DFT results

monoclinic zirconium oxide (P2_1/c, no. 14), Ca–F complex (Ca(Zr)–F(O)), charge 0, spin 1/2, on the O site with 3 Zr at a mean 2.09 Å, about C1 symmetry, nucleus: Zr with 7 O at 2.04 to 2.35 Å, 2.06 Å from the atom with the most spin / DD-PBE0 on HSE06 geometries (remark: this charge is never the stable one; the isotropic part lacks core polarization) / axial hyperfine parameter b of ⁹¹Zr (defined by A∥ = a + 2b): -1.05 MHz